Simulation summary

Q: What does a mean-field microkinetic model on optB88-vdW//rev-vdW-DF2 (worse than guessing on published processes) give for the MoSi₂ film grown by thermal ALD from successive MoF₆, SiHCl₃ and H₂ exposures, in that order, on Si-terminated tetragonal-phase MoSi₂(112) (doses: 10 Pa for 2 s then 100 Pa for 10 s then 100 Pa for 10 s, with 5 s purges) (remark: this model missed its lab check; saturation is unsure, as dense layers rebuild the surface; no growth of MoSi2, with solid MoF3 favoured; that may be false, as this functional puts deposition too far uphill; not yet steady)?
A: The net number of Mo atoms deposited per unit area per cycle at 200 °C is -0.011 atoms/nm².

Q: What does a mean-field microkinetic model on RPBE//rev-vdW-DF2 (worse than guessing on published processes) give for two-step (AB) thermal ALD of Mo on single-crystal Mo(321), A = MoO₂I₂, B = SiH₄ (doses: 10 Pa for 2 s then 100 Pa for 10 s, with 5 s purges) (remark: this model missed its lab check; every site acts as a step edge in the model; some by-products' volatility is assumed; saturation is unsure, as dense layers rebuild the surface; no growth of Mo, with solid SiO2 favoured; that may be false, as this functional puts deposition too far uphill)?
A: The net number of Mo atoms deposited per unit area per cycle at 400 °C is 0.0062 atoms/nm².